## SrCaMgPBi in Cmc2$_1$, orthorhombic
PBEsol results
remark: doubtful
ε(0): 18

## Ga$_2$AuV in P4/mmm, tetragonal
HSE06 results
remark: without LO-TO splitting
highest phonon wavenumber at q = 0 (without LO–TO splitting): 292 cm⁻¹